First-principles data

Calculations on KRb3Br2Cl2F4 (Amm2, No. 38) with DFT-r2SCAN yield a CBM effective mass of 1.47 mₑ.